{"compound": "Cd4Al2AsPN8", "space_group": "Pm", "method": "GGA-PBEsol", "remark": "doubtful", "direction-averaged optical dielectric constant": 6.170, "long-wavelength index of refraction (isotropic average)": 2.484}
{"compound": "SnTaSbO6", "space_group": "C2", "method": "r²SCAN", "direction-averaged optical dielectric constant": 5.164, "long-wavelength index of refraction (isotropic average)": 2.272}
{"compound": "CsRbAuBi", "space_group": "Ama2", "method": "PET-OMAD-S (machine-learned potential)", "average volume per atom [A^3/atom]": 40.0}
{"compound": "RbLi2BiBr5Cl", "space_group": "P1", "method": "LDA", "remark": "doubtful: it includes the strain energy of another functional's geometry", "ΔHf [eV/atom]": -1.55}
{"compound": "Sc3AlO6", "space_group": "P-3m1", "method": "GGA-PBEsol", "CBM effective mass [m₀]": 0.78}
{"compound": "RaP2O6", "space_group": "P-31m", "method": "r2SCAN+D3(BJ)", "ΔHf [eV/atom]": -2.47}
{"compound": "ordered Hf0.75Ti0.25O2", "space_group": "C2/m", "system": "on the lattice of Hf3ZrO8", "method": "HSE06", "mean nearest-neighbor separation [Å]": 2.047, "mean bond length between the Ti site and its 6 nearest neighbours [Å]": 2.017}
{"compound": "Li2AlIrO4", "space_group": "P2/m", "method": "GGA-PBEsol", "lowest zone-centre optic mode frequency (negative when imaginary) [cm⁻¹]": 139.3}
{"compound": "ordered Al0.5In0.5P0.5As0.25Sb0.25", "space_group": "P1", "method": "PBEsol+D3", "CBM effective mass [m₀]": 0.10}
{"compound": "Sb3O4I", "space_group": "P4/mmm", "method": "GGA-PBEsol", "remark": "without LO-TO splitting", "highest phonon wavenumber at q = 0 (without LO–TO splitting) [cm⁻¹]": 489}
{"compound": "LaPt2In2B", "space_group": "P4/mmm", "method": "r²SCAN", "lowest zone-centre optic mode frequency (negative when imaginary) [cm⁻¹]": -79.31}
{"compound": "SrGa2H6", "space_group": "R3m", "method": "rVV10", "remark": "doubtful", "harmonic mean of the directional hole effective masses [m₀]": 1.053}
{"compound": "Y2CuZnAs2O2", "space_group": "P-4m2", "system": "+2.4% biaxial strain in the (110) plane, other dimensions held", "method": "LDA", "average DOS within approximately ±0.2 eV of the Fermi level [states/eV per atom]": 0.187, "elastic strain energy [meV atom⁻¹]": 11.38, "mean in-plane stress (negative in compression) [GPa]": 4.509}
{"compound": "NbRu2", "space_group": "P-6m2", "method": "PET-OMAD-S (machine-learned potential)", "lowest zone-centre optic mode frequency (negative when imaginary) [cm⁻¹]": 43.01}
{"compound": "Mo2CoP", "space_group": "Amm2", "method": "GGA-PBEsol", "B0 [GPa]": 272}
{"compound": "Ga2SeTe2", "space_group": "Imm2", "system": "at 2 GPa", "method": "r²SCAN", "average volume per atom [A^3/atom]": 28.4}
{"compound": "Ba4Zn", "space_group": "I4/mmm", "method": "LDA", "average DOS within approximately ±0.2 eV of the Fermi level [states/eV per atom]": 1.552}
{"compound": "MgCdZnTe3", "space_group": "P6_3mc", "method": "r2SCAN-L", "calculated bandgap energy [eV]": 1.35}
{"compound": "BAl2P2As", "space_group": "P3m1", "method": "rSCAN", "remark": "doubtful: it includes the strain energy of another functional's geometry", "ΔHf [eV/atom]": -0.31}
{"compound": "CdGeO3 ilmenite", "space_group": "R-3", "method": "GGA-PBEsol", "static dielectric constant ε0": 13.7}
{"compound": "Cu2CdSiS2Te2", "space_group": "C2", "system": "+2% uniaxial strain along [001], other dimensions held", "method": "LDA", "elastic strain energy [meV atom⁻¹]": 2.638, "uniaxial tensile stress (negative in compression) [GPa]": 1.882}
{"compound": "LiLa2AgO2Se2", "space_group": "P-4m2", "method": "GGA-PBEsol", "Debye temperature from elastic constants [K]": 302.6}
{"compound": "PtTe5", "space_group": "Cmmm", "system": "at 1.5 GPa", "method": "rVV10", "average DOS within approximately ±0.2 eV of the Fermi level [states/eV per atom]": 0.361}
{"compound": "MgCuAl", "space_group": "P-62m", "method": "HSEsol+SOC", "average volume per atom [A^3/atom]": 16.2}
{"compound": "TlHF2", "space_group": "R-3m", "method": "r²SCAN", "CBM effective mass [m₀]": 0.59}
{"compound": "Sr6GeO8", "space_group": "Fm-3m", "method": "SevenNet-0+D3(BJ) (machine-learned potential)", "ΔHf [eV/atom]": -2.66}
{"compound": "Sr3Ca3SnS8", "space_group": "R-3m", "system": "+1.5% uniaxial strain along [11-20]", "method": "GGA-PBEsol", "average volume per atom [A^3/atom]": 25.7}
{"compound": "PdAuAgIn", "space_group": "I-4m2", "system": "-2.4% biaxial strain in the (100) plane", "method": "HSE06", "calculated bandgap energy [eV]": 0.00}
{"compound": "Al4As3Sb", "space_group": "R3m", "system": "on the lattice of Ga4As3Sb", "method": "GFN1-xTB (tight binding)", "lowest zone-centre optic mode frequency (negative when imaginary) [cm⁻¹]": 29.55}
{"compound": "RbVF6", "space_group": "R-3m", "method": "LDA", "harmonic mean of the directional hole effective masses [m₀]": 3.526}
{"compound": "LiIrSe2", "space_group": "R-3m", "system": "+1.5% biaxial strain in the (11-20) plane", "method": "HSE06", "calculated minimum direct band gap [eV]": 1.859}
{"compound": "LiHF", "space_group": "C2/m", "method": "GGA-PBEsol", "direction-averaged optical dielectric constant": 1.983, "long-wavelength index of refraction (isotropic average)": 1.408}